When a C atom (in C3H7Cl2Si; bonded to 2 H and 2 C) of reacted Si(nPr)Cl3 (split into C3H7Cl2Si (on O) and Cl (on Mo)) on Mo(110)-(2×1) with 0.5 ML of O in threefold hollow sites (surface coverage 0.89 nm⁻²) is calculated with r2SCAN on r2SCAN+rVV10 geometries (remark: other products may be lower), the Bader charge on C in the ground state is 0.01 e, the final-state Bader charge of C, including the core-hole charge is -1.06 e and the change in adsorbate Bader electron population from the ground state to the core-hole state (overestimates electron transfer) is 0.31.

When a C atom (in a molecule with no bond to the surface; bonded to H, O and C) of intact adsorbed benzaldehyde on amorphous SiO2 with 4.1 OH per nm² (coverage 0.69 per nm²) is calculated with r2SCAN on r2SCAN+rVV10 geometries (remark: one small patch, and a learned potential made the glass; the surface is metastable, as it has a lower form; at best metastable, as a reacted form is lower), the Bader charge on C in the ground state is 0.90 e, the final-state Bader charge of C, including the core-hole charge is -0.21 e and the change in adsorbate Bader electron population from the ground state to the core-hole state (overestimates electron transfer) is 0.09.

When a C atom (bonded to O and S, and to Co of the surface) of intact adsorbed COS on CoSi2(111) (bare, Si-Co-Si termination) (surface coverage 0.91 nm⁻²) is calculated with r2SCAN on r2SCAN+rVV10 geometries (remark: at best metastable, as a reacted form is lower), the Bader charge on C in the ground state is 0.36 e, the final-state Bader charge of C, including the core-hole charge is -0.47 e and the change in adsorbate Bader electron population from the ground state to the core-hole state (overestimates electron transfer) is 1.07.

We ran r2SCAN on r2SCAN+rVV10 geometries on a C atom (bonded to 3 H and N; one of 2 alike) of intact adsorbed HNMe2 on clean NiAl(110) slab (surface coverage 1.08 nm⁻²) (remark: the hole is probably overscreened in this small cell) and found that its final-state Bader charge of C, including the core-hole charge is -0.81 e and its change in adsorbate Bader electron population from the ground state to the core-hole state (overestimates electron transfer) is 0.34.

We ran r2SCAN on r2SCAN+rVV10 geometries on a C atom (bonded to 3 H and O) of intact adsorbed MeOH on bare monoclinic HfO2(-111) (coverage 0.76 per nm²) and found that its Bader charge on C in the ground state is 0.47 e, its final-state Bader charge of C, including the core-hole charge is -0.60 e and its change in adsorbate Bader electron population from the ground state to the core-hole state (overestimates electron transfer) is 0.16.

When a C atom (in C3H9Si; bonded to 3 H and Si; one of 3 alike) of reacted SiMe3Cl (split into C3H9Si (on O) and Cl (on Ti)) on clean anatase TiO2(101) (surface coverage 0.86 nm⁻²) is calculated with r2SCAN on r2SCAN+rVV10 geometries (remark: other products may be lower), the Bader charge on C in the ground state is -0.80 e, the final-state Bader charge of C, including the core-hole charge is -1.42 e, the change in adsorbate Bader electron population from the ground state to the core-hole state (overestimates electron transfer) is 0.12 and the range of initial-state C 1s core-level shifts among like atoms (max − min) is 0.16 eV.

We ran r2SCAN on r2SCAN+rVV10 geometries on a C atom (bonded to 3 H and C; one of 3 alike) of intact adsorbed (2,4-dimethylpentadienyl)(ethylcyclopentadienyl)ruthenium on bare Ru(0001) (coverage 0.99 per nm²) (remark: partly dissociated, with a bond stretched by over 18%) and found that its Bader charge on C in the ground state is 0.06 e, its final-state Bader charge of C, including the core-hole charge is -1.10 e, its change in adsorbate Bader electron population from the ground state to the core-hole state (overestimates electron transfer) is 0.74 and its range of initial-state C 1s core-level shifts among like atoms (max − min) is 0.29 eV.

When a C atom (in C3H8AlO2; bonded to H, O and 2 C) of the adsorbed product of the step O-AlMe(OiPr)* + H2O → O-Al(OH)(OiPr)* + CH4 (earlier: AlMe2(OiPr) monomer binds at O-H and loses Me as CH4) on amorphous InGaZnO4 surface at a coverage of 6.9 OH per nm² (surface coverage 0.86 nm⁻²) is calculated with r2SCAN on r2SCAN+rVV10 geometries (remark: one small patch, and a learned potential made the glass; the surface is metastable, as it has a lower form; the product may have lower forms), the Bader charge on C in the ground state is 0.53 e, the final-state Bader charge of C, including the core-hole charge is -0.58 e and the change in adsorbate Bader electron population from the ground state to the core-hole state (overestimates electron transfer) is 0.15.

We ran r2SCAN on r2SCAN+rVV10 geometries on a C atom (in C5HF6O2; bonded to 3 F and C; one of 2 alike) of reacted hexafluoroacetylacetone (enol) (split into C5HF6O2 (on Zr) and H (on O)) on hydroxylated monoclinic ZrO2(-111), with 4.5 bridging OH per nm² (coverage 0.75 per nm²) (remark: other products may be lower) and found that its Bader charge on C in the ground state is 1.84 e, its final-state Bader charge of C, including the core-hole charge is 0.91 e, its change in adsorbate Bader electron population from the ground state to the core-hole state (overestimates electron transfer) is 0.12 and its range of initial-state C 1s core-level shifts among like atoms (max − min) is 0.28 eV.

When a C atom (in C10H10Co2O4; bonded to C and 2 Co, and to 3 Rh of the surface) of reacted dicobalt hexacarbonyl tert-butylacetylene (split into C10H10Co2O4 (on Rh) and 2 × CO (on Rh)) on bare Rh(111) (coverage 1.01 per nm²) is calculated with r2SCAN on r2SCAN+rVV10 geometries (remark: other products may be lower), the Bader charge on C in the ground state is -0.49 e, the final-state Bader charge of C, including the core-hole charge is -1.12 e and the change in adsorbate Bader electron population from the ground state to the core-hole state (overestimates electron transfer) is 1.17.

We ran r2SCAN on r2SCAN+rVV10 geometries on a C atom (bonded to 3 H and C; one of 3 alike) of intact adsorbed AlEt3 on (0001) face of beta-Si3N4 bearing 6.0 NH2 and 6.0 NH species per square nanometre (surface coverage 0.67 nm⁻²) and found that its Bader charge on C in the ground state is 0.04 e, its final-state Bader charge of C, including the core-hole charge is -1.08 e, its change in adsorbate Bader electron population from the ground state to the core-hole state (overestimates electron transfer) is 0.06 and its range of initial-state C 1s core-level shifts among like atoms (max − min) is 0.17 eV.

When a C atom (in C13H17HfO; bonded to 3 C and Hf; one of 2 alike) of the adsorbed product of the step Si-H* + Hf(MeCp)2Me(OMe) → Si-Hf(MeCp)2(OMe)* + CH4 on Si(100)-(2×1), with one H on each dimer atom (coverage 0.85 per nm²) is calculated with r2SCAN on r2SCAN+rVV10 geometries (remark: the product may have lower forms), the Bader charge on C in the ground state is -0.16 e, the final-state Bader charge of C, including the core-hole charge is -1.26 e, the change in adsorbate Bader electron population from the ground state to the core-hole state (overestimates electron transfer) is 0.22 and the range of initial-state C 1s core-level shifts among like atoms (max − min) is 0.17 eV.